Calculations on an α-In2Se3-type monolayer of AlInSSe2 with Se-Al-S-In-Se stacking from the bottom (reference: polar form with bottom tetrahedral metal, AbCaB configuration with both cations octahedral and the middle anion centred, at the polar form's lattice constant) with r²SCAN+rVV10 (remark: not checked against measurements) yield an energy relative to the polar phase of 561.14 meV per 5-atom cell.